Computed values

We ran rev-vdW-DF2 on rhombohedral AgO3Ta [R3c] and found that its calculated least direct gap is 1.96 eV.
We ran PBE0 on Ga4Se7Sn [Pc] (r2SCAN+rVV10 optimized structure) and found that its calculated least direct gap is 3.38 eV. In experiments on Ga4Se7Sn (Pc), the band gap is 2.55 eV (monoclinic, single crystal).